DFT results

- Ni3CdGe4O8 (space group Pm): DFT-PBE (remark: not the ground state) density of states within about 0.4 eV of the Fermi energy 0.311 states/eV per atom, spin polarisation near the Fermi level -65.54 %, maximum site-projected spin moment 1.490 μ_B
- Be₁₂Ti (space group I4/mmm): DFT-PBEsol density of states within about 0.4 eV of the Fermi energy 0.221 states/eV per atom
- TaPt₄S₁₀ (space group C2/m), -3% biaxial (100) strain at constant perpendicular cell length: GFN1-xTB (tight binding) density of states within about 0.4 eV of the Fermi energy 0.272 states/eV per atom
- HfNbO4 (space group Pmmn), +1% biaxial strain in the (001) plane: DFT-PBE (remark: doubtful: the average over energy may be far from the value at the Fermi level itself, and can even change the other way) density of states within about 0.4 eV of the Fermi energy 0.509 states/eV per atom
- HfZr₂Ti₃N₆ (space group Cm), -1.5% equibiaxial strain in (001): optB88-vdW density of states within about 0.4 eV of the Fermi energy 0.364 states/eV per atom
- Ti2GeSi3 (space group C222), +1.5% uniaxial strain along [001]: RPBE (remark: doubtful: the average over energy may be far from the value at the Fermi level itself, and can even change the other way) density of states within about 0.4 eV of the Fermi energy 0.375 states/eV per atom
- quicksilver (space group I4/mmm): DFT-PBE density of states within about 0.4 eV of the Fermi energy 0.199 states/eV per atom, ΔE relative to P6/mmm -1.65 meV/atom
- PbSi5C3Ge3 (space group P3m1): DFT-PBE density of states within about 0.4 eV of the Fermi energy 0.106 states/eV per atom
- rhombohedral elemental bismuth: PBE+D3(BJ) (remark: doubtful) density of states within about 0.4 eV of the Fermi energy 0.193 states/eV per atom
- ordered ZrS₀.₅Se₀.₇₅Te₀.₇₅ (space group P3m1): DFT (LDA) density of states within about 0.4 eV of the Fermi energy 0.459 states/eV per atom
- Hf2Ta3NbC6 (space group Cm): RPBE density of states within about 0.4 eV of the Fermi energy 0.298 states/eV per atom
- NbWMo₂S₈ (space group P6̄m2): rVV10 (remark: doubtful) density of states within about 0.4 eV of the Fermi energy 0.195 states/eV per atom